Computed values

## isolated neutral Ga–Hf atom pair, lowest electronic state found, head-on collision, by centre-of-mass energy
scalar-relativistic LDA results
remark: not checked against measurements; lacks spin-orbit coupling, which matters here
r_min(E = 1 eV): 1.910 angstrom
r_min(E = 3 eV): 1.807 angstrom
r_min(E = 10 eV): 1.604 angstrom
r_min(E = 30 eV): 1.372 angstrom
r_min(E = 100 eV): 1.107 angstrom

## isolated neutral Mo–Au atom pair, lowest electronic state found, head-on collision, by centre-of-mass energy
scalar-relativistic ωB97M-V results
remark: not checked against measurements
r_min(E = 1000 eV): 0.733 angstrom
r_min(E = 3000 eV): 0.536 angstrom

## an isolated pair of neutral S and Cs atoms, lowest electronic state found, head-on collision, by centre-of-mass energy
scalar-relativistic ωB97M-V results
remark: not checked against measurements
r_min(E = 1 eV): 2.029 angstrom
r_min(E = 3 eV): 1.916 angstrom
r_min(E = 10 eV): 1.697 angstrom
r_min(E = 30 eV): 1.443 angstrom
r_min(E = 100 eV): 1.142 angstrom
r_min(E = 300 eV): 0.847 angstrom

## isolated neutral Si–Tl atom pair, lowest electronic state found, head-on collision, by centre-of-mass energy
scalar-relativistic LDA results
remark: not checked against measurements
r_min(E = 300 eV): 0.828 angstrom
r_min(E = 1000 eV): 0.586 angstrom
r_min(E = 3000 eV): 0.4084 angstrom

## an isolated pair of neutral In and Sb atoms, lowest electronic state found, head-on collision, by centre-of-mass energy
scalar-relativistic r2SCAN results
remark: not checked against measurements
r_min(E = 1 eV): 2.117 angstrom
r_min(E = 3 eV): 1.982 angstrom
r_min(E = 10 eV): 1.759 angstrom
r_min(E = 30 eV): 1.513 angstrom
r_min(E = 100 eV): 1.234 angstrom
r_min(E = 300 eV): 0.991 angstrom

## isolated neutral Si–Cr atom pair, lowest electronic state found, head-on collision, by centre-of-mass energy
scalar-relativistic LDA results
remark: not checked against measurements
r_min(E = 1000 eV): 0.4419 angstrom
r_min(E = 3000 eV): 0.291 angstrom

## isolated neutral Ni–Ag atom pair, lowest electronic state found, head-on collision, by centre-of-mass energy
scalar-relativistic Hartree-Fock results
remark: not checked against measurements
r_min(E = 1 eV): 2.154 angstrom
r_min(E = 3 eV): 1.923 angstrom
r_min(E = 10 eV): 1.639 angstrom
r_min(E = 30 eV): 1.371 angstrom
r_min(E = 100 eV): 1.082 angstrom
r_min(E = 300 eV): 0.833 angstrom

## isolated neutral Sb–Ta atom pair, lowest electronic state found, head-on collision, by centre-of-mass energy
scalar-relativistic ωB97M-V results
remark: not checked against measurements; lacks spin-orbit coupling, which matters here
r_min(E = 1 eV): 2.027 angstrom
r_min(E = 3 eV): 1.943 angstrom
r_min(E = 10 eV): 1.776 angstrom
r_min(E = 30 eV): 1.544 angstrom
r_min(E = 100 eV): 1.251 angstrom

## an isolated pair of neutral Li and Al atoms, lowest electronic state found, head-on collision, by centre-of-mass energy
scalar-relativistic MP2 results
remark: not checked against measurements
r_min(E = 1 eV): 1.839 angstrom
r_min(E = 3 eV): 1.554 angstrom
r_min(E = 10 eV): 1.152 angstrom
r_min(E = 30 eV): 0.834 angstrom
r_min(E = 100 eV): 0.577 angstrom
r_min(E = 300 eV): 0.3746 angstrom

## isolated neutral Ge–Lu atom pair, lowest electronic state found, head-on collision, by centre-of-mass energy
scalar-relativistic PBE0 results
remark: not checked against measurements
r_min(E = 1 eV): 1.977 angstrom
r_min(E = 3 eV): 1.852 angstrom
r_min(E = 10 eV): 1.634 angstrom
r_min(E = 30 eV): 1.393 angstrom
r_min(E = 100 eV): 1.122 angstrom
r_min(E = 300 eV): 0.884 angstrom

## isolated neutral K–Pt atom pair, lowest electronic state found, head-on collision, by centre-of-mass energy
scalar-relativistic LDA results
remark: not checked against measurements; lacks spin-orbit coupling, which matters here
r_min(E = 1 eV): 1.746 angstrom
r_min(E = 3 eV): 1.669 angstrom
r_min(E = 10 eV): 1.517 angstrom
r_min(E = 30 eV): 1.322 angstrom
r_min(E = 100 eV): 1.073 angstrom

## isolated neutral B–Cs atom pair, lowest electronic state found, head-on collision, by centre-of-mass energy
scalar-relativistic Hartree-Fock results
remark: not checked against measurements
r_min(E = 1 eV): 2.166 angstrom
r_min(E = 3 eV): 1.894 angstrom
r_min(E = 10 eV): 1.527 angstrom
r_min(E = 30 eV): 1.226 angstrom
r_min(E = 100 eV): 0.909 angstrom
r_min(E = 300 eV): 0.644 angstrom

## isolated neutral Ga–Y atom pair, lowest electronic state found, head-on collision, by centre-of-mass energy
scalar-relativistic PBE0 results
remark: not checked against measurements
r_min(E = 1000 eV): 0.610 angstrom
r_min(E = 3000 eV): 0.4285 angstrom

## isolated neutral Ca–Kr atom pair, lowest electronic state found, head-on collision, by centre-of-mass energy
scalar-relativistic LDA results
remark: not checked against measurements
r_min(E = 1000 eV): 0.544 angstrom
r_min(E = 3000 eV): 0.3749 angstrom

## isolated neutral Mo–I atom pair, lowest electronic state found, head-on collision, by centre-of-mass energy
scalar-relativistic CCSD(T) results
remark: not checked against measurements
r_min(E = 1000 eV): 0.711 angstrom
r_min(E = 3000 eV): 0.510 angstrom

## an isolated pair of neutral Mn and Pb atoms, lowest electronic state found, head-on collision, by centre-of-mass energy
scalar-relativistic ωB97M-V results
remark: not checked against measurements; lacks spin-orbit coupling, which matters here
r_min(E = 1 eV): 2.107 angstrom
r_min(E = 3 eV): 1.957 angstrom
r_min(E = 10 eV): 1.717 angstrom
r_min(E = 30 eV): 1.459 angstrom
r_min(E = 100 eV): 1.161 angstrom

## isolated neutral Rb–I atom pair, lowest electronic state found, head-on collision, by centre-of-mass energy
scalar-relativistic MP2 results
remark: not checked against measurements
r_min(E = 1 eV): 2.262 angstrom
r_min(E = 3 eV): 2.156 angstrom
r_min(E = 10 eV): 1.926 angstrom
r_min(E = 30 eV): 1.613 angstrom
r_min(E = 100 eV): 1.261 angstrom
r_min(E = 300 eV): 0.960 angstrom

## an isolated pair of neutral He and Ni atoms, lowest electronic state found, head-on collision, by centre-of-mass energy
scalar-relativistic LDA results
remark: not checked against measurements
r_min(E = 1000 eV): 0.2211 angstrom
r_min(E = 3000 eV): 0.1217 angstrom

## isolated neutral Zn–Re atom pair, lowest electronic state found, head-on collision, by centre-of-mass energy
scalar-relativistic CCSD(T) results
remark: not checked against measurements; lacks spin-orbit coupling, which matters here
r_min(E = 1 eV): 2.277 angstrom
r_min(E = 3 eV): 1.991 angstrom
r_min(E = 10 eV): 1.672 angstrom
r_min(E = 100 eV): 1.111 angstrom

## isolated neutral He–Cd atom pair, lowest electronic state found, head-on collision, by centre-of-mass energy
scalar-relativistic r2SCAN results
remark: not checked against measurements
r_min(E = 1 eV): 1.932 angstrom
r_min(E = 3 eV): 1.548 angstrom
r_min(E = 10 eV): 1.198 angstrom
r_min(E = 30 eV): 0.924 angstrom
r_min(E = 100 eV): 0.649 angstrom
r_min(E = 300 eV): 0.4486 angstrom

## isolated neutral Sc–Se atom pair, lowest electronic state found, head-on collision, by centre-of-mass energy
scalar-relativistic Hartree-Fock results
remark: not checked against measurements
r_min(E = 1000 eV): 0.539 angstrom
r_min(E = 3000 eV): 0.373 angstrom

## an isolated pair of neutral Ne and Re atoms, lowest electronic state found, head-on collision, by centre-of-mass energy
scalar-relativistic MP2 results
remark: not checked against measurements; lacks spin-orbit coupling, which matters here
r_min(E = 1 eV): 2.210 angstrom
r_min(E = 3 eV): 1.844 angstrom
r_min(E = 10 eV): 1.504 angstrom
r_min(E = 30 eV): 1.231 angstrom
r_min(E = 100 eV): 0.949 angstrom

## isolated neutral B–Y atom pair, lowest electronic state found, head-on collision, by centre-of-mass energy
scalar-relativistic r2SCAN results
remark: not checked against measurements
r_min(E = 1 eV): 1.585 angstrom
r_min(E = 3 eV): 1.470 angstrom
r_min(E = 10 eV): 1.263 angstrom
r_min(E = 30 eV): 1.044 angstrom
r_min(E = 100 eV): 0.802 angstrom
r_min(E = 300 eV): 0.575 angstrom

## an isolated pair of neutral B and Ne atoms, lowest electronic state found, head-on collision, by centre-of-mass energy
scalar-relativistic r2SCAN results
remark: not checked against measurements
r_min(E = 1000 eV): 0.2221 angstrom
r_min(E = 3000 eV): 0.1202 angstrom

## isolated neutral Cd–Cs atom pair, lowest electronic state found, head-on collision, by centre-of-mass energy
scalar-relativistic CCSD(T) results
remark: not checked against measurements
r_min(E = 1 eV): 2.868 angstrom
r_min(E = 3 eV): 2.415 angstrom
r_min(E = 10 eV): 1.951 angstrom
r_min(E = 30 eV): 1.597 angstrom
r_min(E = 100 eV): 1.264 angstrom
r_min(E = 300 eV): 1.003 angstrom

## an isolated pair of neutral Ga and Sr atoms, lowest electronic state found, head-on collision, by centre-of-mass energy
scalar-relativistic MP2 results
remark: not checked against measurements
r_min(E = 1000 eV): 0.610 angstrom
r_min(E = 3000 eV): 0.4258 angstrom

## isolated neutral Cs–Pt atom pair, lowest electronic state found, head-on collision, by centre-of-mass energy
scalar-relativistic ωB97M-V results
remark: not checked against measurements
r_min(E = 300 eV): 1.031 angstrom
r_min(E = 1000 eV): 0.775 angstrom
r_min(E = 3000 eV): 0.570 angstrom

## isolated neutral Fe–Te atom pair, lowest electronic state found, head-on collision, by centre-of-mass energy
scalar-relativistic LDA results
remark: not checked against measurements
r_min(E = 1 eV): 1.751 angstrom
r_min(E = 3 eV): 1.691 angstrom
r_min(E = 10 eV): 1.554 angstrom
r_min(E = 30 eV): 1.357 angstrom
r_min(E = 100 eV): 1.096 angstrom
r_min(E = 300 eV): 0.858 angstrom

## an isolated pair of neutral Cr and Mn atoms, lowest electronic state found, head-on collision, by centre-of-mass energy
scalar-relativistic PBE0 results
remark: not checked against measurements
r_min(E = 1 eV): 1.865 angstrom
r_min(E = 3 eV): 1.579 angstrom
r_min(E = 10 eV): 1.278 angstrom
r_min(E = 30 eV): 1.093 angstrom
r_min(E = 100 eV): 0.877 angstrom
r_min(E = 300 eV): 0.688 angstrom

## an isolated pair of neutral Sn and La atoms, lowest electronic state found, head-on collision, by centre-of-mass energy
scalar-relativistic r2SCAN results
remark: not checked against measurements; r2SCAN's free La atom has a configuration that isn't the lowest in CCSD(T)
r_min(E = 1 eV): 2.178 angstrom
r_min(E = 3 eV): 2.078 angstrom
r_min(E = 10 eV): 1.872 angstrom
r_min(E = 30 eV): 1.612 angstrom
r_min(E = 100 eV): 1.285 angstrom

## isolated neutral Cr–Ru atom pair, lowest electronic state found, head-on collision, by centre-of-mass energy
scalar-relativistic PBE0 results
remark: not checked against measurements
r_min(E = 1000 eV): 0.595 angstrom
r_min(E = 3000 eV): 0.4129 angstrom

## isolated neutral H–Te atom pair, lowest electronic state found, head-on collision, by centre-of-mass energy
scalar-relativistic ωB97M-V results
remark: not checked against measurements
r_min(E = 1 eV): 1.191 angstrom
r_min(E = 3 eV): 1.122 angstrom
r_min(E = 10 eV): 0.976 angstrom
r_min(E = 30 eV): 0.781 angstrom
r_min(E = 100 eV): 0.539 angstrom
r_min(E = 300 eV): 0.3594 angstrom